First-principles data

[rev-vdW-DF2] acetylacetonate release Zn(C2H5)(acac)* → Zn(C2H5)* + acac* on platinum (111), acac: acetylacetonate: r(Zn···O) of the scissile bond in the transition structure = 2.51 Å, ν‡ (magnitude of the imaginary frequency, fixed slab) = 30 cm-1, Bader charge on the adsorbate in the transition state (net) = 0.27 e, ZPE correction to the forward barrier = -0.02 eV